First-principles data

crystal & symmetry & functional & remark & result \\
\hline
PuMgK2O6 & Fm-3m & HSE06 & - & calculated smallest valence-to-conduction band separation at the same k-point 2.21 eV; calculated band gap with SOC 1.85 eV; calculated lowest direct energy gap with spin–orbit effects 1.86 eV \\
MoRb3F7 & Cm & r2SCAN+U & - & calculated smallest valence-to-conduction band separation at the same k-point 3.94 eV \\
ThTlLiCl6 & P-31c & HSE06 & - & calculated smallest valence-to-conduction band separation at the same k-point 5.42 eV; calculated band gap with SOC 4.99 eV; calculated lowest direct energy gap with spin–orbit effects 5.03 eV \\
Cs2TlBr5 & Pnma & HSE06 & - & calculated smallest valence-to-conduction band separation at the same k-point 2.06 eV; calculated band gap with SOC 2.02 eV; calculated lowest direct energy gap with spin–orbit effects 2.02 eV \\
KRbTeO3 & P-3 & HSE06 & - & calculated smallest valence-to-conduction band separation at the same k-point 4.93 eV; calculated band gap with SOC 4.75 eV; calculated lowest direct energy gap with spin–orbit effects 4.93 eV \\
AuNa3S2 & R-3c & GW (G0W0@r2SCAN) & - & calculated smallest valence-to-conduction band separation at the same k-point 4.83 eV; Z_VBM 0.76; renormalisation factor Z at the conduction-band minimum 0.81; calculated band gap with SOC 4.28 eV; calculated lowest direct energy gap with spin–orbit effects 4.72 eV \\
Ga2SrCl8 & P2/c & HSE06 & - & calculated smallest valence-to-conduction band separation at the same k-point 5.70 eV; calculated band gap with SOC 5.69 eV \\
Rb3NaC2O6 & P-3m1 & HSE06 & - & calculated smallest valence-to-conduction band separation at the same k-point 5.13 eV; calculated band gap with SOC 5.13 eV \\
ScPSe4 & C2/m & HSE06 & - & calculated smallest valence-to-conduction band separation at the same k-point 1.61 eV; calculated band gap with SOC 1.50 eV \\
RbBiTe2 & R-3m & HSE06 & - & calculated smallest valence-to-conduction band separation at the same k-point 1.86 eV; calculated band gap with SOC 0.81 eV; calculated lowest direct energy gap with spin–orbit effects 0.93 eV \\
Ga2AgLiTe4 & I-4 & HSE06 & - & calculated smallest valence-to-conduction band separation at the same k-point 1.98 eV; calculated band gap with SOC 1.73 eV; calculated lowest direct energy gap with spin–orbit effects 1.73 eV \\
BaYF5 & P21/m & HSE06 & - & calculated smallest valence-to-conduction band separation at the same k-point 8.87 eV; calculated band gap with SOC 8.83 eV \\
Sr3B2S6 & C2/c & HSE06 & - & calculated smallest valence-to-conduction band separation at the same k-point 3.34 eV; calculated band gap with SOC 3.28 eV \\
Ge3As2P & C2/m & HSE06 & - & calculated smallest valence-to-conduction band separation at the same k-point 1.09 eV; calculated band gap with SOC 1.09 eV \\
PrSrIO6 & P-31c & HSE06 & 4f levels left out & calculated smallest valence-to-conduction band separation at the same k-point 4.47 eV; calculated band gap with SOC 4.47 eV; calculated lowest direct energy gap with spin–orbit effects 4.47 eV \\
MgAg2GeTe4 & I-42m & HSE06 & - & calculated smallest valence-to-conduction band separation at the same k-point 0.81 eV; calculated band gap with SOC 0.57 eV; calculated lowest direct energy gap with spin–orbit effects 0.57 eV \\